We ran r2SCAN meta-GGA on Sn4Au4Sr3 (Immm) and found that its mean Bader charge (Sr) is 1.45 e, its mean Bader charge (Au) is -1.08 e and its mean Bader charge (Sn) is -0.01 e.
We ran r2SCAN meta-GGA on AgNi12Mn3 (P4/mmm) and found that its mean Bader charge (Mn) is 0.68 e, its mean Bader charge (Ni) is -0.16 e and its mean Bader charge (Ag) is -0.18 e.
When VSnCrO6 (P42nm) is calculated with r²SCAN+U, the mean Bader charge (Cr) is 1.94 e, the mean Bader charge (Sn) is 2.62 e, the mean Bader charge (V) is 2.43 e and the mean Bader charge (O) is -1.17 e.
When Ni6FeSb (P4/mmm) is calculated with r2SCAN meta-GGA, the mean Bader charge (Fe) is 0.54 e, the mean Bader charge (Ni) is -0.14 e and the mean Bader charge (Sb) is 0.29 e.